DFT results

Crystal  Symmetry  Functional  Result
SnSSe  I212121  r2SCAN  lowest Γ-point phonon frequency excluding acoustic modes (imaginary reported as negative) 42.50 cm⁻¹
CdHgZn₂Te₄  Amm2  M05-2X  theoretical E_g (direct) 3.722 eV
Cd₅ZnS₆  P3m1  HSE06  theoretical band gap 2.19 eV
CsRbS  P4₂/mmc  PBEsol  lowest Γ-point phonon frequency excluding acoustic modes (imaginary reported as negative) 40.50 cm⁻¹